Calculated properties

reaction of IrF₅I with HI to form IrF₄I₂ and HF in the gas phase by ωB97X-D3(BJ) -> transition-state entropy at 298 K and 1 bar (relative to the separated reactants, quartet path, step 1 of 2) -130.6 J/(mol K), zero-point contribution to the transition-state enthalpy (relative to the separated reactants, quartet path, step 1 of 2) 2.3 kJ/mol
gas-phase PH₃ activation by Ni(CO)₃ through oxidative addition to yield NiH(PH₂)(CO)₃ by ωB97X-D3(BJ) -> S(TS) − ΣS(isolated starting reactants) at 298 K and 1 bar for step 2 of 2 on the singlet path -142.3 J/(mol K), ΔZPVE (TS minus isolated reactants, singlet PES, step 2 of 2) 3.6 kJ mol⁻¹